When Nb4CuSi (space group P4/mcc) (r2SCAN structure) is calculated with PBEsol + Boltzmann transport with a constant mean free path (remark: not checked against measurements), the [ρ(B) − ρ(0)]/ρ(0) (orbital, B ⊥ J, mean of three axes, Bλ = 100 T nm) is 3.9 %, the [ρ(B) − ρ(0)]/ρ(0) (orbital, B ⊥ J, mean of three axes, Bλ = 1000 T nm) is 69 %, the orbital Δρ_∥/ρ_0 averaged over three axes at Bℓ = 100 T·nm is 1.5 % and the orbital Δρ_∥/ρ_0 averaged over three axes at Bℓ = 1000 T·nm is 21 %.
When NaAlGe (space group P4/nmm) (relaxed using the r2SCAN functional) is calculated with r2SCAN + spin-orbit coupling + Boltzmann transport with a constant mean free path (remark: not checked against measurements), the [ρ(B) − ρ(0)]/ρ(0) (orbital, B ⊥ J, mean of three axes, Bλ = 100 T nm) is 6.1 %, the [ρ(B) − ρ(0)]/ρ(0) (orbital, B ⊥ J, mean of three axes, Bλ = 1000 T nm) is 150 %, the orbital Δρ_∥/ρ_0 averaged over three axes at Bℓ = 100 T·nm is 1.9 % and the orbital Δρ_∥/ρ_0 averaged over three axes at Bℓ = 1000 T·nm is 11 %.
When BaGa2H2 (space group P-3m1) (relaxed using the r2SCAN functional) is calculated with r2SCAN + Boltzmann transport with a constant mean free path (remark: not checked against measurements; its Fermi surface is small, so slight doping could change this greatly), the [ρ(B) − ρ(0)]/ρ(0) (orbital, B ⊥ J, mean of three axes, Bλ = 100 T nm) is 3.4 %, the [ρ(B) − ρ(0)]/ρ(0) (orbital, B ⊥ J, mean of three axes, Bλ = 1000 T nm) is 170 %, the orbital Δρ_∥/ρ_0 averaged over three axes at Bℓ = 100 T·nm is 0.85 % and the orbital Δρ_∥/ρ_0 averaged over three axes at Bℓ = 1000 T·nm is 21 %.
We ran LAK + Boltzmann transport with a constant mean free path on LiSr2Ge3 (space group Pnnm) (r2SCAN-relaxed structure, c < a < b) (remark: not checked against measurements) and found that its [ρ(B) − ρ(0)]/ρ(0) (orbital, B ⊥ J, mean of three axes, Bλ = 100 T nm) is 1.6 %, its [ρ(B) − ρ(0)]/ρ(0) (orbital, B ⊥ J, mean of three axes, Bλ = 1000 T nm) is 78 %, its orbital Δρ_∥/ρ_0 averaged over three axes at Bℓ = 100 T·nm is 0.93 % and its orbital Δρ_∥/ρ_0 averaged over three axes at Bℓ = 1000 T·nm is 19 %.
We ran r2SCAN + spin-orbit coupling + Boltzmann transport with a constant mean free path on beta-MgPd3 (space group Pm-3m) (r2SCAN structure) (remark: not checked against measurements) and found that its [ρ(B) − ρ(0)]/ρ(0) (orbital, B ⊥ J, mean of three axes, Bλ = 100 T nm) is 1.9 %, its [ρ(B) − ρ(0)]/ρ(0) (orbital, B ⊥ J, mean of three axes, Bλ = 1000 T nm) is 44 %, its orbital Δρ_∥/ρ_0 averaged over three axes at Bℓ = 100 T·nm is 0.48 % and its orbital Δρ_∥/ρ_0 averaged over three axes at Bℓ = 1000 T·nm is 11 %.
When LaAuSb2 (space group P4/nmm) (relaxed using the r2SCAN functional) is calculated with r2SCAN + Boltzmann transport with a constant mean free path (remark: not checked against measurements; without dispersion, so weakly bound layers or chains may lie too far apart), the [ρ(B) − ρ(0)]/ρ(0) (orbital, B ⊥ J, mean of three axes, Bλ = 100 T nm) is 1.8 %, the [ρ(B) − ρ(0)]/ρ(0) (orbital, B ⊥ J, mean of three axes, Bλ = 1000 T nm) is 66 %, the orbital Δρ_∥/ρ_0 averaged over three axes at Bℓ = 100 T·nm is 0.87 % and the orbital Δρ_∥/ρ_0 averaged over three axes at Bℓ = 1000 T·nm is 12 %.
When Sr7Au3 (space group P6_3mc) (relaxed using the r2SCAN functional) is calculated with PBEsol + Boltzmann transport with a constant mean free path (remark: not checked against measurements), the [ρ(B) − ρ(0)]/ρ(0) (orbital, B ⊥ J, mean of three axes, Bλ = 100 T nm) is 4.2 %, the [ρ(B) − ρ(0)]/ρ(0) (orbital, B ⊥ J, mean of three axes, Bλ = 1000 T nm) is 87 %, the orbital Δρ_∥/ρ_0 averaged over three axes at Bℓ = 100 T·nm is 1.5 % and the orbital Δρ_∥/ρ_0 averaged over three axes at Bℓ = 1000 T·nm is 21 %.
We ran r2SCAN + Boltzmann transport with a constant mean free path on La3Ni3Zn (space group Cmcm) (structure optimized with r2SCAN, axes chosen so that c > b > a) (remark: not checked against measurements) and found that its [ρ(B) − ρ(0)]/ρ(0) (orbital, B ⊥ J, mean of three axes, Bλ = 100 T nm) is 3.5 %, its [ρ(B) − ρ(0)]/ρ(0) (orbital, B ⊥ J, mean of three axes, Bλ = 1000 T nm) is 70 %, its orbital Δρ_∥/ρ_0 averaged over three axes at Bℓ = 100 T·nm is 1.5 % and its orbital Δρ_∥/ρ_0 averaged over three axes at Bℓ = 1000 T·nm is 21 %.
When Li2CdPb (space group F-43m) (relaxed using the r2SCAN functional) is calculated with r2SCAN + spin-orbit coupling + Boltzmann transport with a constant mean free path (remark: not checked against measurements; the lattice has imaginary phonons at 295 K in one or more functionals), the [ρ(B) − ρ(0)]/ρ(0) (orbital, B ⊥ J, mean of three axes, Bλ = 100 T nm) is 3.3 %, the [ρ(B) − ρ(0)]/ρ(0) (orbital, B ⊥ J, mean of three axes, Bλ = 1000 T nm) is 120 %, the orbital Δρ_∥/ρ_0 averaged over three axes at Bℓ = 100 T·nm is 2.3 % and the orbital Δρ_∥/ρ_0 averaged over three axes at Bℓ = 1000 T·nm is 44 %.
When ScCd3 (space group P63/mmc) (r2SCAN structure) is calculated with r2SCAN + spin-orbit coupling + Boltzmann transport with a constant mean free path (remark: not checked against measurements), the [ρ(B) − ρ(0)]/ρ(0) (orbital, B ⊥ J, mean of three axes, Bλ = 100 T nm) is 1.9 %, the [ρ(B) − ρ(0)]/ρ(0) (orbital, B ⊥ J, mean of three axes, Bλ = 1000 T nm) is 60 %, the orbital Δρ_∥/ρ_0 averaged over three axes at Bℓ = 100 T·nm is 0.52 % and the orbital Δρ_∥/ρ_0 averaged over three axes at Bℓ = 1000 T·nm is 12 %.
We ran PBEsol + Boltzmann transport with a constant mean free path on Y4PtGa12 (space group Im-3m) (relaxed using the r2SCAN functional) (remark: not checked against measurements) and found that its [ρ(B) − ρ(0)]/ρ(0) (orbital, B ⊥ J, mean of three axes, Bλ = 100 T nm) is 8.2 %, its [ρ(B) − ρ(0)]/ρ(0) (orbital, B ⊥ J, mean of three axes, Bλ = 1000 T nm) is 200 %, its orbital Δρ_∥/ρ_0 averaged over three axes at Bℓ = 100 T·nm is 5.5 % and its orbital Δρ_∥/ρ_0 averaged over three axes at Bℓ = 1000 T·nm is 41 %.
When YNiGa4 (space group Cmcm) (r²SCAN geometry, a < c < b setting) is calculated with HSE06 + Boltzmann transport with a constant mean free path (remark: not checked against measurements), the [ρ(B) − ρ(0)]/ρ(0) (orbital, B ⊥ J, mean of three axes, Bλ = 100 T nm) is 2.5 %, the [ρ(B) − ρ(0)]/ρ(0) (orbital, B ⊥ J, mean of three axes, Bλ = 1000 T nm) is 51 %, the orbital Δρ_∥/ρ_0 averaged over three axes at Bℓ = 100 T·nm is 1.3 % and the orbital Δρ_∥/ρ_0 averaged over three axes at Bℓ = 1000 T·nm is 20 %.